Calculated properties

BiGa4In12P15 (I-43m) | r2SCAN meta-GGA | volume: 25.0 Å³/atom
TiRaN2 (Cmce) | HSE06 hybrid DFT | calculated band gap: 2.55 eV
Ga2Ni(3 3 1) surface (Fm-3m), NM calculation | r2SCAN meta-GGA | work function: 4.58 eV
Li2WO4·H2O (P21) | r2SCAN meta-GGA | calculated band gap: 5.78 eV
ZrSr3Si2O9 (P21/c) | r2SCAN meta-GGA | net moment: 0.00 μB/atom
FeNbSi2(1 1 1) surface (Pbam) | r2SCAN meta-GGA | surface energy: 2.23 J/m2
Ba3As2O8(0001) surface (R-3m) | r2SCAN meta-GGA | adsorption energy of H2O: -0.77 eV
BiBO3 (P21/c) | r2SCAN meta-GGA | shear modulus: 33 GPa | Young's modulus: 85 GPa
ScPt7 (Fm-3m) | GGA-PBEsol | density: 19.18 g/cm³ | energy above competing phases: 19 meV/atom | states at Fermi level: 1.13 per eV per atom
HfSc7La8O24 (P-1) | r2SCAN meta-GGA | energy of formation: -3.79 eV/atom
ZnCu2O4 (Fd-3m) | r2SCAN meta-GGA | volume: 10.1 Å³/atom
Tl2Mg10Cd4InAlSe16 (Pm) | r2SCAN meta-GGA | density: 4.46 g/cm³ | cohesive energy: 3.23 eV/atom
lime (CaO), ion: Cu, by: interstitial, directions: 1 | a search for hops corrected in HSE06 (with a learned potential, which alone relaxed some or all structures) | migration barrier for interstitial Cu along the easiest path, by HSE06: 0.13 eV
Co3FeCrV (P3m1) | r2SCAN meta-GGA | density: 7.92 g/cm³ | energy above competing phases: 63 meV/atom | cohesive energy: 4.56 eV/atom | states at Fermi level: 0.44 per eV per atom
AlF2 (Imma) | r2SCAN meta-GGA | calculated band gap: 1.18 eV
Ti13Zn6O32 (R3) | HSE06 hybrid DFT | energy of formation: -2.79 eV/atom
ordered Sc9Co4Ga2Ge0.5Si0.5 (P4/mmm), neutral V_Sc defect | r2SCAN meta-GGA | change of the net moment by a vacancy: -2.76 μB
RuHfLa2O6 (P21/c) | r2SCAN meta-GGA | energy of formation: -3.11 eV/atom
Zr4Al3C5Bi2 (R3m) | r2SCAN meta-GGA | energy of formation: -0.63 eV/atom
MoP2 (Pm) | GGA-PBEsol | net moment: 0.00 μB/atom
SnSe (Imm2) | r²SCAN+rVV10 | calculated band gap: 0.00 eV; vs measured: SnSe (Pnma): band gap = 0.9 eV (indirect)
Al2CrMoTiC2 (R3m) | r2SCAN meta-GGA | volume: 12.4 Å³/atom
Co2V3B4(0 1 0) surface (Immm) | RPBE | adsorption energy of O by RPBE: -0.65 eV | adsorption energy of CO by RPBE: -1.62 eV | adsorption energy of O less that of CO by RPBE: 0.97 eV
BiIn31Sn8S32 (R3) | HSEsol | calculated band gap: 1.53 eV